Simulation summary

formula	symmetry	theory	remark	E$_f$ [eV per atom]
Ge2 S3 Sn4 Te3	#10	vdW-DF	doubtful: it includes the strain energy of another functional's geometry	-0.25
C3 Hf5 Nb1	#157	DFT (PBEsol)	-	-0.65
CsKMgPb	P21/m	DFT (PBEsol)	-	-0.14
Cr1 Hf3 N6 Ta2	#156	MACE-MPA-0 (machine-learned potential)	-	-1.28
Te2 V5	#139	r²SCAN+SOC	doubtful: it includes the strain energy of another functional's geometry	-0.13
C20H28I2O4	P21/c	HSE06+D3(BJ)	-	-0.24
Co1 Cu1 O4	#109	DFT (PBEsol)	doubtful	-0.60
SrAgCl6	R-3m	DFT (PBEsol)	-	-1.02
PuSi3	P4/mmm	r2SCAN meta-GGA	-	-0.35
Al8 Ga4 La2 Pd1 Pt1	#139	HSE06 hybrid DFT	-	-0.76
Ag2 Ge1 Mg1 Se4	#40	MS1	doubtful: it includes the strain energy of another functional's geometry	-0.46
Cd1 Mg6 Pt8 Zn1	#65	DFT-LDA	doubtful: it includes the strain energy of another functional's geometry	-0.77
Mn3 Ta5	#123	vdW-DF-C09	doubtful: it includes the strain energy of another functional's geometry	-0.20
Al1 Au1 V2	#139	RPA@r²SCAN	-	-0.28
Ge2 Ru1	#64	vdW-DF2	doubtful: it includes the strain energy of another functional's geometry	0.22
Cd4 Mg1 O5	#87	HSE06 hybrid DFT	-	-1.37
Ag2 As1 Pd2 Sb1	#99	r2SCAN meta-GGA	-	-0.09
GeSi8C	R3m	DFT (PBEsol)	-	0.20
Hg2 Se5 Sn1 Zn2	#160	PET-OMat-S (machine-learned potential)	-	-0.37
Cd1 Hg1 Mg1 S3	#156	PET-MAD-S 1.6+D3(BJ) (machine-learned potential)	-	-0.94
Cu1 Mn1 Re1 Ta4 W1	#25	DFT (PBEsol)	-	-0.13
Ba1 Br1 Se1	#71	DFT-LDA	doubtful: it includes the strain energy of another functional's geometry	-1.93
Ba5 S1 Se4	#71	DFT (PBEsol)	-	-2.07
Ir1 Ni1	#141	RPA@r²SCAN	-	-0.01
Ti2Al	Cmcm	WC	-	-0.31
Al1 Ir6 Ti5	#71	HSE06 hybrid DFT	-	-1.10
Ag3 In1 Se2	#155	SevenNet-l3i5 (machine-learned potential)	-	-0.05
Fe2PtAgNi4	P4/mmm	r2SCAN meta-GGA	-	-0.02
I4 O12 Rb1 Sc1	#5	DFT (PBEsol)	-	-1.08
F6 Sr1 Ti1	#225	DFT (PBEsol)	-	-3.67
Ag1 Au3 Cu3	#107	AM05	doubtful: it includes the strain energy of another functional's geometry	-0.01
As2 S1 Sc3	#164	HSE06 hybrid DFT	doubtful: it includes the strain energy of another functional's geometry	-1.77